Formula & Space group & System & Functional & Length of lattice vector a [angstrom] & Unit cell dimension c [angstrom] & ⟨d⟩ from the doped site to its 6 NNs [angstrom] & Relative variation of the volume per atom [%] \\
\hline
HfTi₂TaN₄ & P3m1 & Nb substituting for Ta (Nb_Ta) (site 2 of 2), with 16.7% niobium & DFT-r2SCAN & 2.995 & 21.24 & 2.203 & 0.035 \\